First-principles data

formula & space group & system & method & remark & result \\
\hline
NiSi (nickel monosilicide) & Pnma, no. 62 & Hf_Si & r2SCAN & not checked against measurements & ΔEf relative to the most stable Hf site (Ni-rich limit set by E_f = 0 for a native defect) 0.00 eV; ΔEf relative to the most stable Hf site (Si-rich limit set by E_f = 0 for a native defect) 1.31 eV; formation energy relative to the most stable Hf site, at the midpoint of the chemical potential range 0.00 eV \\
Al3Sc (scandium trialuminide) & Pm-3m, no. 221 & Hf_Al & PBEsol & not checked against measurements & ΔEf relative to the most stable Hf site (Al-rich limit set by E_f = 0 for a native defect) 3.49 eV; ΔEf relative to the most stable Hf site (Sc-rich limit set by E_f = 0 for a native defect) 0.11 eV; formation energy relative to the most stable Hf site, at the midpoint of the chemical potential range 1.80 eV \\